Computed values

crystal; case; theory; remark; result
Si(100)-(2×1), with one H on each dimer atom; reaction Si-H* + AlEt3 → Si-AlEt2* + C2H6 (ligand exchange on a hydrogen-ended surface), 1.18 nm² cell; ωB97M-V//r2SCAN+rVV10; not checked against measurements; "activation barrier relative to the adsorbed state 1.13 eV; energy of the transition state above the separated reactants 0.34 eV; ΔE‡_rev (adsorbed products) 1.55 eV; energetic span δE, max(Ej − Ei) with state j after state i, desorption included 1.13 eV"
bare (100) face of TiN; reaction SiMe2Cl2 → SiMe2Cl* + Cl* (SiMe2Cl2 = dichlorodimethylsilane), 1.16 nm² cell; RPBE//r2SCAN+rVV10; "r2SCAN+rVV10 missed its lab check on barriers; a lower path may exist"; "activation energy from the adsorbed state 0.14 eV; saddle-point energy relative to the isolated reactants 0.44 eV"
hydroxylated monoclinic HfO2(001) with 7.6 bridging OH/nm²; reaction O-H* + HfCl4 → O-HfCl3* + HCl (first ligand exchange), 1.06 nm² cell; RPBE//r2SCAN+rVV10; "r2SCAN+rVV10 missed its lab check on barriers; a higher saddle may lie on the way; a lower path may exist; the saddle covers only a later part of the step"; "activation barrier relative to the adsorbed state 1.62 eV; energy of the transition state above the separated reactants 1.09 eV; ΔE‡_rev (adsorbed products) 0.74 eV"
Si0.5Ge0.5(100) 2×1 with a single F bonded to each dimer atom; etch step (*Ge)2(*SiF)GeF + HF(g) → (*Ge)2GeF2 + *SiHF (HF breaking the Ge-Si dimer bond), 1.22 nm² cell; r2SCAN+rVV10; "this method missed its lab check on barriers; one random arrangement of the alloy"; "activation barrier relative to the adsorbed state 1.58 eV; ΔETS (relative to the separated reactants) 1.11 eV; backward reaction barrier 2.02 eV"
OH-terminated a-SiO2, 4.1 OH/nm²; etch step (*O)3SiF + H2O(g) → (*O)2SiF(OH) + *OH (H2O breaking the Si-O back bond), at a site where one Si atom starts bonded to F at 1.58, O at 1.60, O at 1.61, O at 1.64 Å, 1.45 nm² cell; RPBE//r2SCAN+rVV10; "r2SCAN+rVV10 missed its lab check on barriers; a higher saddle may lie on the way; one patch of a glass that a learned potential made; one site of one small amorphous model; the reference surface relaxed to a lower form; the surface is metastable, as it has a lower form"; "activation barrier relative to the adsorbed state 1.15 eV; ΔETS (relative to the separated reactants) 0.87 eV; backward reaction barrier 2.16 eV"
beta-Si3N4 (0001) surface bearing 6.0 NH2 and 6.0 NH per nm²; "etch step (*N)2Si(OH)2 + HCOOH(g) → (*N)Si(OCHO)(OH)2 + *NH (HCOOH breaking the Si-N back bond; once the site has reacted with 1 H2O; the site also has a dative bond to *NH2), 1.50 nm² cell"; r2SCAN+rVV10; this method missed its lab check on barriers; "activation barrier relative to the adsorbed state 2.90 eV; ΔETS (relative to the separated reactants) 2.15 eV; backward reaction barrier 3.17 eV"
H-covered Ge(110); "reaction SiH2Cl2(g) + H* → SiHCl2* + H2(g) (exchange with a surface group; the two bonds swap partners) at a surface Ge atom, 1.36 nm² cell"; r2SCAN+rVV10; not checked against measurements; "activation barrier relative to the adsorbed state 2.12 eV; energy of the transition state above the separated reactants 1.89 eV; ΔE‡_rev (adsorbed products) 2.28 eV; energetic span δE, max(Ej − Ei) with state j after state i, desorption included 2.12 eV"
pristine anatase TiO2(101); reaction HfCl4 → HfCl3* + Cl* (dissociative adsorption), 1.16 nm² cell; ωB97M-V//r2SCAN+rVV10; "r2SCAN+rVV10 missed its lab check on barriers; a higher saddle may lie on the way"; "activation barrier relative to the adsorbed state 1.04 eV; energy of the transition state above the separated reactants -1.68 eV; backward reaction barrier 0.25 eV"
amorphous Al2O3 film surface with an areal OH density of 7.2/nm²; reaction acetone → acetone* (bound by its C and its O), 1.11 nm² cell; r2SCAN+rVV10; "this method missed its lab check on barriers; a lower path may exist; includes a surface proton's move; one patch of a glass that a learned potential made; the slab has a lower form"; activation energy from the adsorbed state 1.08 eV
4H-SiC(0001) with bilayer-height steps and H termination away from the reaction site; reaction Br* + H* → HBr(g) (recombinative desorption) at an atom of a step's edge and a top atom bonded to it (C-Br and Si-H), 2.62 nm² cell; RPBE//r2SCAN+rVV10; "r2SCAN+rVV10 missed its lab check on barriers; a spin crossing wasn't calculated; a structure isn't fully relaxed; its electronic state is in doubt"; activation energy 1.93 eV
surface-fluorinated β-Ga2O3(010), 11.6 F nm⁻²; "ligand transfer F* + AlCl(CH3)2 → Cl* + AlF(CH3)2, which hands Cl to a top Ga atom (originally bonded to 3 F and 2 O; already with 2 Cl in place of as many F), 1.37 nm² cell"; RPBE//r2SCAN+rVV10; "r2SCAN+rVV10 missed its lab check on barriers; a higher saddle may lie on the way; the surface is metastable, as it has a lower form"; "activation barrier relative to the adsorbed state 1.08 eV; ΔETS (relative to the separated reactants) 0.22 eV"
α-AlF3(01-12) with a single AlF3 ad-unit; ligand transfer F* + Hacac → acac* + HF, which hands acac to the added Al atom (originally bonded to 5 F), 1.92 nm² cell; ωB97M-V//r2SCAN+rVV10; "r2SCAN+rVV10 missed its lab check on barriers; a higher saddle may lie on the way; a lower path may exist; the barrier may be largely the molecule's release from another site; the saddle may be that of another motion"; "activation barrier relative to the adsorbed state 1.79 eV; ΔETS (relative to the separated reactants) -0.50 eV; barrier for the reverse step, starting from the adsorbed products 1.01 eV; highest overall barrier between any state and a later state, with the desorption step counted 1.79 eV"